Calculated properties

Compound, System, Method, Remark, Size of the quadrupole coupling C_Q of ⁶⁷Zn (mean over 4 sites where that is Zn) [MHz], Size of the quadrupole coupling C_Q of ⁶⁷Zn (lowest of 4 sites where that is Zn) [MHz], Size of the quadrupole coupling C_Q of ⁶⁷Zn (highest of 4 sites where that is Zn) [MHz], Scatter (1σ) of the size of the quadrupole coupling C_Q of ⁶⁷Zn (over 4 sites where that is Zn) [MHz], Size of the quadrupole coupling C_Q of ⁷¹Ga (mean over 14 sites where that is Ga) [MHz], Size of the quadrupole coupling C_Q of ⁷¹Ga (lowest of 14 sites where that is Ga) [MHz]
"InGaZnO4 (amorphous, low density, 5.53 g/cm³)", nearest metal to an H on metal at an O vacancy holding one H (charge +1), LAK on r²SCAN geometries, such values missed their lab check; a learned potential made the glass; some sites include a lasting rearrangement of the glass, 21.8, 19.6, 27.3, 3.7, 17.5, 9.0